Within HSE06 with spin–orbit coupling, electron carriers in BaGa$_2$B$_2$O$_7$ (No. 63) is found to have a S at carrier concentration 1e+18 cm⁻³ and T = 900 K of -530 uV/K, a S at carrier concentration 1e+19 cm⁻³ and T = 900 K of -334 uV/K and a S at carrier concentration 1e+20 cm⁻³ and T = 900 K of -153 uV/K. Holes in Au$_3$ScO$_6$ (No. 2) was studied in r²SCAN with spin–orbit coupling (remark: The undoped crystal's own electrons and holes change the coefficient by 10 μV/K or more up to 10¹⁸ per cm³ at 900 K, and the second set's often at heavier doping and lower temperature too. Those values hang on the gap, and on giving electrons and holes the same relaxation time. r2SCAN usually makes a gap too narrow. HSE06 gives these bands a gap of 2.52 eV), where its S at carrier concentration 1e+18 cm⁻³ and T = 900 K equals 577 uV/K, its S at carrier concentration 1e+19 cm⁻³ and T = 900 K equals 582 uV/K, its S at carrier concentration 1e+20 cm⁻³ and T = 900 K equals 388 uV/K and its S at carrier concentration 1e+21 cm⁻³ and T = 900 K equals 202 uV/K. Electron carriers in SrAlSi$_5$O$_2$N$_7$ (No. 1) was studied in HSE06 with spin–orbit coupling, where its S at carrier concentration 1e+18 cm⁻³ and T = 900 K equals -539 uV/K, its S at carrier concentration 1e+19 cm⁻³ and T = 900 K equals -342 uV/K and its S at carrier concentration 1e+20 cm⁻³ and T = 900 K equals -160 uV/K. Electron carriers in BaGaAlO$_4$ (No. 5) was studied in HSE06 with spin–orbit coupling, where its S at carrier concentration 1e+18 cm⁻³ and T = 900 K equals -525 uV/K, its S at carrier concentration 1e+19 cm⁻³ and T = 900 K equals -329 uV/K and its S at carrier concentration 1e+20 cm⁻³ and T = 900 K equals -148 uV/K.